Simulation summary

hydroxyl-covered monoclinic ZrO₂(1̄11) with a bridging OH density of 4.5 × 10¹⁴ cm⁻², Zr atom (bonded to 4 N, and to 2 O of the surface) of intact adsorbed Zr(NEtMe)4, adsorbed at an areal density of 0.75/nm² by PBEsol ΔSCF on r2SCAN+rVV10 geometries (remark: its lab check passed, but had no case like this; its calibration, in a metal, may not carry over; a bond of the surface opens; less sure for a transition metal in a compound) => Zr 3d5/2 core ionization energy (relative to the vacuum level of the surface with no adsorbate, calibrated using one experimental peak) 185.39 eV